Computed values

- SiF₂I adsorbate on a Si/Ti-terminated (131) slab of C54-type TiSi₂ (bulk axes a < b < c): rev-vdW-DF2 shortest Si-Ti distance (adsorbate Si, surface Ti) 2.53 Å, shortest F-Ti distance (adsorbate F, surface Ti) 2.08 Å, shortest I-Ti distance (adsorbate I, surface Ti) 2.83 Å, longest intra-adsorbate F-Si bond length 1.76 Å, Si–I bond length in the adsorbate 2.81 Å